DFT results

iron metagermanate clinopyroxene (001) (C2/c) (5.0 Å thick film) was studied in r2SCAN+rVV10 (remark: doubtful: it includes the strain energy of another functional's geometry), where its surface energy equals 1.07 J/m². The (001) surface of Hf3Ni2Zn9 (Immm) (10.9 Å film) was studied in PET-OMat-S (machine-learned potential), where its surface energy equals 1.23 J/m². The (001) surface plane of Y5AuTe4 (#87) (film thickness 12.1 Å) was studied in HSEsol (remark: doubtful: it includes the strain energy of another functional's geometry), where its surface energy equals 0.61 J/m². Ag$_5$Pd (100) (Cmmm) (6.1 Å thick film) was studied in DFT (PBEsol), where its surface energy equals 1.25 J/m². Cu$_2$P$_2$Sn (10$\bar{1}$1) (P$\bar{3}$m1) (5.9 Å thick film) was studied in hybrid DFT (HSE06) (remark: doubtful: it includes the strain energy of another functional's geometry), where its surface energy equals 0.51 J/m². Within EAM (force field), Ag$_5$Cu$_2$ (100) (C2/m) (4.7 Å thick film) is found to have a surface energy of 1.09 J/m². Pt$_4$Rh (10$\bar{1}$1) (R$\bar{3}$m) (7.1 Å thick film) was studied in DFT (r2SCAN), where its surface energy equals 2.06 J/m². AuFePt$_2$ (110) (P4/mmm) (5.9 Å thick film) was studied in DFT (r2SCAN), where its surface energy equals 1.83 J/m². Within Stillinger-Weber (force field), ordered CdS$_{0.4}$Se$_{0.6}$ (100) (Imm2) (8.5 Å thick film) is found to have a surface energy of 0.83 J/m². Within hybrid DFT (HSE06), Al$_6$Co$_5$Ru (010) (Cmmm) (12.1 Å thick film) (remark: doubtful: it includes the strain energy of another functional's geometry) is found to have a surface energy of 2.74 J/m². Within PET-OMat-S (machine-learned potential), La$_2$NiSn$_4$ (110) (Amm2) (4.8 Å thick film) is found to have a surface energy of 0.82 J/m². Al$_2$In$_4$Sr$_3$ (010) (C2/m) (4.9 Å thick film) was studied in r2SCAN+D3(BJ)-ATM, where its surface energy equals 0.84 J/m². Al$_2$Cu (010) (P2$_1$/m) (7.0 Å thick film) was studied in DFT (r2SCAN), where its surface energy equals 1.08 J/m². Within hybrid DFT (HSE06), BiNb$_5$ (100) (Cmmm) (6.9 Å thick film) (remark: doubtful: it includes the strain energy of another functional's geometry) is found to have a surface energy of 2.01 J/m². Within PBEsol+U, Mg$_4$O$_5$V (001) (I4/m) (8.5 Å thick film) (remark: not the ground state; doubtful: it includes the strain energy of another functional's geometry) is found to have a surface energy of 1.04 J/m². Co$_2$MoPt (100) (I$\bar{4}$m2) (5.5 Å thick film) was studied in DFT (PBEsol), where its surface energy equals 3.15 J/m². Al$_5$Si (10$\bar{1}$0) (P$\bar{6}$2m) (8.4 Å thick film) was studied in DFT (r2SCAN), where its surface energy equals 1.04 J/m². Within PET-MAD-S 1.6 (machine-learned potential), the (001) surface of TlO4Br (Pnma) (7.6 Å film) is found to have a surface energy of 0.14 J/m². Within PET-OMat-S (machine-learned potential), the (10-11) surface of Mn (R-3m) (10.6 Å film) is found to have a surface energy of 2.63 J/m². Within PET-OMat-S (machine-learned potential), CrPd$_8$ (100) (I4/mmm) (16.4 Å thick film) (remark: not the ground state) is found to have a surface energy of 1.65 J/m². Within DFT (PBEsol), K$_2$PdTe$_2$ (100) (Immm) (10.0 Å thick film) is found to have a surface energy of 0.61 J/m². Within PET-MAD-S 1.6 (machine-learned potential), Ag$_2$RaSe$_4$Si (001) (I222) (4.2 Å thick film) (remark: doubtful) is found to have a surface energy of 0.41 J/m². Within hybrid DFT (HSE06), the (010) surface of YbBr2 (Pbcn) (8.1 Å film) is found to have a surface energy of 0.26 J/m². Within DFT-LDA, the (010) surface of MnP-type IrSi (Pnma) (4.9 Å film) (remark: doubtful: it includes the strain energy of another functional's geometry) is found to have a surface energy of 2.53 J/m².